At the r²SCAN+rVV10 level, the reaction Si-CH3 + H2S → Si-SH + CH4 of one molecule with one Si-CH3 bond in organosilicate glass (SiCOH) with CH3/Si = 2/3 (Si27C18O45H54 model) (scission of one 1.84 Å bond chosen for its low-lying transition state, with 3 O and 1 C around the attacked silicon and 3 H and 1 Si around the leaving carbon, whose other bonds lie 109°, 112° and 112° from it) (remark: the glass is a bond-switching model) shows a zero-point contribution to the precursor-state energy (referenced to the gas-phase molecule and pristine glass) of 0.06 eV, a change in zero-point energy from the isolated gas molecule and empty glass to the transition state of 0.02 eV and a ΔZPE of reaction (free gas + empty glass → reacted glass + gas-phase by-product) of 0.07 eV.
At the ωB97M-V//PBE0-D3(BJ) level, gaseous RhCl3 (remark: a ground state's spin is unsure) shows a ground-state spin multiplicity (2S+1) of 1.
At the r²SCAN+rVV10 level, magnesium-doped Hf0.5Zr0.5O2 in the polar Pca2_1 phase, Mg on 3.12% of cation sites with compensating V_O on 1.56% of O sites (-3% biaxially strained (111) film, disorder represented by a single Zr16Hf15MgO63 SQS, concerted polarization flip, polar and spacer layers exchanging roles) (remark: not checked against measurements) shows a polarization switching barrier of 37.5 meV per formula unit, a relative energy of the reversed state (initial state = 0, dopants not redistributed) of 29.8 meV per formula unit, a spontaneous polarisation along c, taken as half the switched charge of 54.8 μC cm⁻² and an out-of-plane component of the spontaneous polarization (Ps) of 33.1 μC cm⁻².
At the r2SCAN level, one impact of a neutral 15 eV He atom on bare W(100) (incident along the normal, on a line that passes 1.41 Å from W at the top and 1.74 Å from W at the top, slab at 0 K, at the moment of the greatest force on the projectile) (remark: not checked against measurements; one trajectory, not a mean) shows a relative potential energy (reference: substrate at rest, projectile far from the surface) of 14.50 eV.
According to optB88-vdW//rev-vdW-DF2, Ru(dmbd)(CO)3 adsorbed on Ru/Si-terminated CsCl-type RuSi(110) precovered with 1.2 dmbd per nm² (1.7 nm² cell, dmbd: 2,3-dimethylbutadiene) (remark: the same calculation in rev-vdW-DF2 missed its lab check on clean surfaces) has an adsorption energy E_ads (negative = bound) of -0.97 eV and a change in adsorption energy relative to the clean surface (positive = weaker binding) of -0.08 eV.
At the PBE0-D3(BJ)//ωB97X-D3(BJ) level, the gas-phase dissociative ionization e⁻ + 1,3-C4F6 → CF2CFCFCF + F⁺ + 2 e⁻ (parent molecule: hexafluoro-1,3-butadiene) shows a thermodynamic threshold energy at 0 K of 22.83 eV.
At the HSE06 level, a Si atom (bonded to 3 Si at 2.33 to 2.40 Å; 0.0 Å from the defect's centre; 1.1 Å into the Si from the interface) at a Si dangling bond (backed by three Si, a model of the Pb1 centre) (charge 0; spin moment 1 μB; 1.1 Å into the Si from the interface) in a stack of SiO2 film on the Si(001) substrate in model 2 (remark: one small model of the interface) shows an IAO-derived net atomic charge q(Si) in the ground state of -0.10 e.
At the RPBE//rev-vdW-DF2 level, CH3CH2CH3 adsorbed on the N/Ti-terminated TiN(100) surface (remark: the same calculation in rev-vdW-DF2 missed its lab check) shows an adsorption energy E_ads (negative = bound) of 0.23 eV and an E_form using CH4 gas and H2 gas as references of 1.83 eV.
According to rev-vdW-DF2, bond cleavage in SiIN(CH3)2* to yield N(CH3)2* and SiI* on the Si-terminated TiSi(210) slab (bulk cell with b < c < a) (remark: this method missed its lab check) has a reaction barrier measured from the adsorbed reactant of 0.90 eV.
At the detailed balance with unit sticking on rev-vdW-DF2 level, SiH3CH3 adsorbed on Si-terminated ZrSi2(021) (axes c < a < b) (remark: this method missed its lab check on binding energies) shows a log₁₀ of the desorption rate coefficient in s⁻¹ at 200 °C of 11.1, a log₁₀ of the desorption rate coefficient in s⁻¹ at 300 °C of 11.7 and a log₁₀ of the desorption rate coefficient in s⁻¹ at 400 °C of 12.2.
According to ωB97M-V//r²SCAN+rVV10, the reaction OH* + SiMe3(NHSiMe3) → hmds* + H2O (SiMe3(NHSiMe3) = hexamethyldisilazane) on a-HfO2 (6.7 OH/nm²) (cell footprint 1.19 nm²) (remark: not checked against measurements; one patch of a glass that a learned potential made) has a final-state energy with products adsorbed, relative to reactants at infinite separation of -0.36 eV, a ΔE, separated reactants → separated products of 0.67 eV, a reaction energy from the separated reactants to the separated products, with the surface annealed of 0.33 eV and a desorption energy E_des of the gas-phase product of 1.03 eV.
According to harmonic transition-state theory on RPBE//rev-vdW-DF2, SiH2Br* → SiH2* + Br* on the Si-terminated NbSi2(10-12) surface (remark: no saddle, as the path falls straight to the products) has a 200 °C forward rate constant, log10(k/s⁻¹) of 9.6, a 300 °C forward rate constant, log10(k/s⁻¹) of 10.2, a 400 °C forward rate constant, log10(k/s⁻¹) of 10.5 and a log10 of the backward rate constant in site⁻¹ s⁻¹ at 300 °C and unit coverages of 5.4.
At the rev-vdW-DF2//r²SCAN+rVV10 level, the removal of one surface atom as CH4(g) on diamond (100) surface, initially bare with (2×1) symmetric dimers, with 11.9 × 10¹⁴ H atoms/cm² adsorbed (simulation cell with a 1.01 nm² cross-section parallel to the surface) (remark: not checked against measurements; an upper bound; r2SCAN+rVV10's magnetism here may be an artefact) shows an E_rem, lowest value among the sites found, any ligands sourced from the surface of 8.75 eV.
At the r²SCAN (VASP) level, one Ge atom replacing one C atom at the (5,3)-type triple Shockley SF on (0001) in carborundum (SiC) (P63mc, No. 186) (polytype 4H, Zhdanov numbers along the outward normal of the Si face, net charge 0) (remark: not checked against measurements) shows a ΔE_seg = E(site nearest fault plane) − E(bulk cubic site) of 0.007 eV and a minimum segregation energy over sites near the fault (with respect to the cubic site in the bulk, negative for attraction) of 0.001 eV.
According to RPBE//rev-vdW-DF2, Ni(iPr-dad)2 adsorbed on Ni-terminated δ-Ni2Si(100) (axes b < a < c) (iPr-dad: 1,4-diisopropyl-1,4-diazabutadiene) (remark: the same calculation in rev-vdW-DF2 missed its lab check) has an adsorption energy E_ads (negative = bound) of 0.31 eV and a formation energy referenced to solid Ni and gas-phase CH4, NH3 and H2 of 19.81 eV.
At the LAK on r²SCAN geometries level, the P6₃mc phase of ZnO with 1.39% of its zinc atoms replaced by indium (5.9×10²⁰ cm⁻³) (neutral dopants in a periodic supercell, undoped r2SCAN lattice parameters, without SOC) (remark: not checked against measurements) shows a host-core-aligned shift of the valence band maximum (VBM) with doping of -0.015 eV, a band-unfolding weight of the VBM state of 98 %, an In-projected weight of the valence-band edge of 0.0 %, a ΔE_CBM (doped minus undoped, host cores aligned) of -0.080 eV, an unfolded weight at the conduction band edge Ec of 98 % and an indium character of the conduction band edge of 3.9 %.
According to rev-vdW-DF2, MgCp2 adsorbed on bare C54-TiSi2(001) (coverage 0.64 per nm², intact) (remark: partly dissociated, with a bond stretched by over 18%; the thin slab distorts; the surface is metastable, as it has a lower form) has a shortest adsorbate–surface C–Ti distance of 2.40 Å.
At the ωB97M-V//ωB97X-D3(BJ) level, the gas-phase fragmentation of SiH3(NH2)⁺ to H⁺ and neutral SiH2(NH2) (remark: not checked against measurements) shows an energy change on dissociation at 0 K of 7.84 eV.
At the r²SCAN with semicore states level, an O atom (bonded to 3 Ga at 1.84 to 1.90 Å) in amorphous Ga2O3 (a-Ga2O3) (quenched, defect-free, sample ID 3) (remark: such values missed their lab check; a learned potential made the glass) shows a ¹⁷O NMR quadrupolar coupling parameter C_Q of 5.31 MHz.
According to r²SCAN-D4//ωB97X-D3(BJ), dissociative ionization of gas-phase AsHI by electron impact to give AsI⁺ + H + 2e⁻ (remark: not checked against measurements) has a thermodynamic threshold energy at 0 K of 11.21 eV.
At the transition-state theory on RPBE//r²SCAN+rVV10 level, the etch step *MoOCl3 + *Cl → MoOCl4(g) (the Mo is an adatom, and takes Cl from the terrace) on Mo(110) whose terrace holds 5.4 Cl atoms per nm² (simulation cell with a 1.12 nm² cross-section parallel to the surface) (remark: not checked against measurements; the products lie above the transition state; the saddle may be that of another motion) shows a log10 of the rate constant for crossing the barrier (in s⁻¹) at 25 °C of 1.4, a log10 of the rate constant for crossing the barrier (in s⁻¹) at 250 °C of 6.2 and a log10 of the rate constant for crossing the barrier (in s⁻¹) at 600 °C of 8.7.
According to r²SCAN+rVV10, polar orthorhombic (Pca21) ZrO2 (stress-free, single domain, axis 1 the long one and 3 along the polarization as counted from fluorite) has a clamped-ion e33 of 0.66 C/m2, a relaxed-ion minus clamped-ion piezoelectric constant e33 of -2.33 C/m2 and an elastic stiffness coefficient C33, clamped-ion contribution of 423 GPa.
At the ωB97M-V//r²SCAN+rVV10 level, the reaction Zn(C2H5)* + F* + Zn(C2H5)2(g) → Zn(C2H5)2* + ZnF(C2H5)(g) at a top Zn atom (originally bonded to 4 F and 1 O) on fluorinated wurtzite ZnO(10-10) with 11.9 F/nm² (simulation cell with a 1.34 nm² cross-section parallel to the surface) (remark: not checked against measurements; a state may be metastable; the surface is metastable, as it has a lower form) shows a reaction energy of ligand uptake of 0.47 eV.
At the RPBE-D3//r²SCAN+rVV10 level, OH adsorbed on dried amorphous SiO2, with strained, exposed Si and 1.4 free OH per nm² (intact molecule, surface coverage 0.69 nm^-2) (remark: the same calculation in r2SCAN+rVV10 missed its lab check; one small patch, and a learned potential made the glass; the surface is metastable, as it has a lower form) shows an adsorption energy (negative if bound) of -1.88 eV.
According to ωB97M(2)//PBE0-D3(BJ), the gas-phase reaction BCl2(NHtBu) → BCl2(NH2) + Me2C=CH2 (remark: not checked against measurements) has a ΔH_rxn at 298 K of 67.1 kJ/mol.
At the PBE0-D3(BJ)//ωB97X-D3(BJ) level, the polar dissociation of an isolated MoOF2 molecule to MoF2⁺ and O⁻ by electron impact (remark: not checked against measurements) shows a thermodynamic threshold energy at 0 K of 13.97 eV.
At the LAK ΔSCF on r²SCAN geometries level, an O atom (of a hydroxyl; neighbours In at 2.23 Å (which has 6 O), In at 2.32 Å (6 O), In at 2.33 Å (6 O); H at 0.970 Å; 0.97 Å from the defect) at interstitial H (charge +1; as a hydroxyl; nearest metals In at 2.5 Å, In at 2.6 Å, In at 2.7 Å, In at 2.8 Å and In at 3.0 Å) in amorphous In2O3 (a-In2O3) (remark: a learned potential made the glass; without the cell's charged background, about 0.2 eV higher per unit of positive charge) shows an O 1s binding energy relative to the average for oxygen in the defect-free film of 2.06 eV.
According to r²SCAN on HSE06 geometries, a vacancy on the Si sublattice next to Si-site B in zinc-blende SiGe (an ordered alloy, charge -1, spin 1, about Cs symmetry, nucleus: B with 4 Ge at 2.08 to 2.19 Å, part of the defect, 5.89 Å from the atom with the most spin) (remark: in a test radical the isotropic part was over 25% off the all-electron value) has an a_iso(¹¹B) of 1.01 MHz and a b(¹¹B) (A∥ = a + 2b) of 0.38 MHz.
At the RPBE on r²SCAN geometries level, hafnium on the silver sublattice at the γus configuration for (111) slip by 1/6[11-2] in metallic silver (Ag) (Fm-3m, No. 225) (remark: not checked against measurements) shows a segregation energy at the site closest to the fault plane (negative = bound) of 0.025 eV and a segregation energy at the lowest-energy site near the fault (negative = bound) of -0.001 eV.
At the harmonic transition-state theory on optB88-vdW//rev-vdW-DF2 level, the reaction Al(N(CH3)2)Cl2* → AlCl2* + N(CH3)2* on Al-terminated Al3Ta(110) (remark: the same calculation in rev-vdW-DF2 missed its lab check on barriers) shows a 200 °C forward rate constant, log10(k/s⁻¹) of 1.4, a 300 °C forward rate constant, log10(k/s⁻¹) of 3.6, a 400 °C forward rate constant, log10(k/s⁻¹) of 5.0, a log10 of the backward rate constant in site⁻¹ s⁻¹ at 300 °C and unit coverages of 8.7 and a log10 of the reactive sticking probability at 300 °C of 0.0.
At the r²SCAN+rVV10 level, the etch step *TiF + *F → TiF2(g) (the Ti is an adatom, and takes F from the terrace) on Ti(0001) with 7.6 F per nm² on its terrace (1.19 nm² cell) (remark: not checked against measurements; its electronic state is in doubt; r2SCAN+rVV10's magnetism here may be an artefact; the initial surface has a lower form; the open-shell product is less sure) shows a largest cumulative energy rise from any state to a later one on the reaction and desorption pathway of 4.26 eV.
At the HSE06 level, an O vacancy with added 2 H near the interface of amorphous HfO2 on amorphous In2O3 (1.3 Å into the amorphous In2O3 from interface 1) (remark: one site in one model; a nearby site is lower; a lower state of another sort isn't counted; a lower structure may be missing; not checked against measurements) shows a binding energy of 2 H relative to free atoms (positive = bound), in charge state +2 before and after of 4.57 eV.